{"compound": "coherently strained Fe on Au(110)", "method": "rev-vdW-DF2", "remark": "the same calculation in r2SCAN+rVV10 missed its lab check on wetting; a layer relaxed to another structure in this method; a form with a torn or sheared substrate is lower", "energy per atom to bury the first monolayer beneath the top substrate layer [eV]": -0.24}
{"compound": "coherently strained W on Re(0001)", "method": "PBEsol", "remark": "the same calculation in r2SCAN+rVV10 missed its lab check on wetting; a layer relaxed to another structure in this method", "energy per atom to bury the first monolayer beneath the top substrate layer [eV]": 0.21}
{"compound": "coherently strained Co on Pd(110)", "method": "r²SCAN+rVV10", "remark": "this method missed its lab check on wetting; the slab's magnetism may be an artefact", "energy per atom to bury the first monolayer beneath the top substrate layer [eV]": -0.09}
{"compound": "pseudomorphic Rh on Ni(100)", "method": "rev-vdW-DF2", "remark": "the same calculation in r2SCAN+rVV10 missed its lab check on wetting; the program warned about an electronic state", "energy per atom to bury the first monolayer beneath the top substrate layer [eV]": 0.10}
{"compound": "pseudomorphic Zn on V(110)", "method": "RPBE", "remark": "the same calculation in r2SCAN+rVV10 missed its lab check on wetting; a layer relaxed to another structure in this method", "energy per atom to bury the first monolayer beneath the top substrate layer [eV]": 0.93}
{"compound": "coherently strained Os on Ni(100)", "method": "r²SCAN+rVV10", "remark": "this method missed its lab check on wetting; the program warned about an electronic state", "energy per atom to bury the first monolayer beneath the top substrate layer [eV]": -0.13}
{"compound": "coherently strained Ni on Pt(110)", "method": "r²SCAN+rVV10", "remark": "this method missed its lab check on wetting; the program warned about an electronic state; the slab's magnetism may be an artefact", "energy per atom to bury the first monolayer beneath the top substrate layer [eV]": 0.23}